First-principles data

[DFT-PBE] tetragonal RuPt2Ni [P4/mmm, #123], -3.6% uniaxial strain along [110], other dimensions held (remark: doubtful): mean Fermi velocity = 2.739 10⁵ m/s
[DFT-PBE] cubic GeSb [Fm-3m, #225], +3% biaxial strain in the (001) plane, other dimensions held: mean Fermi velocity = 13.45 10⁵ m/s, energy relative to the unstrained cell = 19.76 meV/atom, mean in-plane stress, positive in tension = 3.963 GPa
[PW91] dhcp Au, +0.75% uniaxial strain along [0001]: mean Fermi velocity = 13.08 10⁵ m/s
[DFT-PBEsol] hexagonal NbInS2 [P-6m2, #187] (remark: doubtful): mean Fermi velocity = 4.461 10⁵ m/s